[r2SCAN] SrCaAuAl (Amm2, no. 38), (010) facet, 8.7 Å film: workfunction = 2.89 eV
[r2SCAN] Sr2CaZn9 (C2/m, no. 12), (100) facet, 4.5 Å film: average nearest-neighbor distance = 2.714 Å, extent of the slab's atomic coordinates along the surface normal = 3.597 Å, minimum nearest-neighbour distance = 2.491 Å